DFT results

formula & case & functional & remark & average energy of the Sb p states in the conduction band above the VB edge [eV] & bottom of the Sb p level in the conduction band (above the valence band edge) [eV] & E_top of the Sb p conduction-band level, E − E_VBM [eV] & Sb p level filling (conduction band) [%] & share on Sb of the Sb p level in the conduction band [%] \\
\hline
Sb_Mg-doped MgZnO2 (Pmc2_1, 3.12% of Mg sites, 6.6×10^20 cm^-3) & non-SOC calculation, ordered alloy host at its undoped r2SCAN lattice constants, periodic neutral impurity array & r2SCAN & not checked against measurements & 4.14 & 3.85 & 4.73 & 0.0 & 33 \\